DFT results

orthorhombic Sc2CuSi3 (Fmmm), Sc-site Y (next to 2 Cu and 10 Si), 1 out of 12 by r2SCAN -> a-axis length 7.533 Å, cell length b 7.823 Å, cell length c 13.54 Å, average distance from the dopant site to its 12 nearest neighbors 2.989 Å, lattice volume change on a per-atom basis 1.248 %